{"compound": "NaHfZrN3", "space_group": "C2/m", "method": "HSE06", "calculated smallest direct gap [eV]": 1.86}
{"compound": "LaCd2SbO6", "space_group": "R3, No. 146", "method": "r²SCAN", "high-frequency dielectric constant ε∞ (r2SCAN)": 4.24}